[r2SCAN+rVV10] amorphous phase of GeS2, reaction Ge-S + H2 → Ge-H + H-S of one molecule with one Ge-S bond, before reaction, molecule next to a 2.22 Å scissile bond chosen as representative, where the attacked germanium has 4 S ligands and the leaving sulfur binds 2 Ge at 106° to the bond (remark: a learned potential made the glass): Bader charge of the attacked Ge = 1.41 e, Bader charge of the leaving S = -0.70 e, Bader charge of the molecule's attacking H = -0.02 e, Bader charge of the transferred H = 0.00 e
[r2SCAN+rVV10] amorphous phase of GeSe2, reaction Ge-Se + H2S → Ge-SH + H-Se of one molecule with one Ge-Se bond, at one 2.39 Å bond picked as typical, with the attacked Ge bonded to 4 Se, and the leaving Se to 1 Se and 1 Ge at an angle of 102° to the bond, in the product (remark: a learned potential made the glass): Bader charge of the attacked Ge = 1.10 e, Bader charge of the leaving Se = 0.07 e, Bader charge of the molecule's S = -0.37 e, Bader charge of the transferred H = -0.04 e